First-principles data

DFT-r2SCAN predicts that Li8RhO6 (R-3) has an average atomic basin volume of lithium from Bader analysis of 2.8 Å^3, an average atomic basin volume of rhodium from Bader analysis of 11.2 Å^3 and an average atomic basin volume of oxygen from Bader analysis of 15.0 Å^3.
DFT-r2SCAN predicts that Rb2Cu2US4 (C2/m) has an average atomic basin volume of rubidium from Bader analysis of 27.1 Å^3, an average atomic basin volume of copper from Bader analysis of 13.2 Å^3, an average atomic basin volume of uranium from Bader analysis of 19.4 Å^3 and an average atomic basin volume of sulfur from Bader analysis of 28.2 Å^3.